Calculated properties

Crystal	Symmetry	Theory	Result
In2GaAlSb2P2	P1	DFT-r2SCAN	calculated density 4.853 g/cm^3; ⟨dNN⟩ 2.501 angstrom; cell parameter a 6.028 angstrom; cell parameter along the b axis 6.030 angstrom; cell parameter along the c axis 7.267 angstrom; average distance between P and its 4 nearest neighbours 2.484 angstrom
BaAuSnGe2	I4mm	DFT-r2SCAN	enthalpy of formation -0.5 eV per atom
LiTlS	P3m1	DFT-PBEsol	lowest Γ-point phonon frequency excluding acoustic modes (imaginary reported as negative) 109.4 1/cm; one-third of the trace of the high-frequency dielectric tensor 7.568; directionally averaged long-wavelength refractive index 2.751
ZrTiAg2In2	P-4m2	DFT-r2SCAN	cell volume per atom 22 Å^3/atom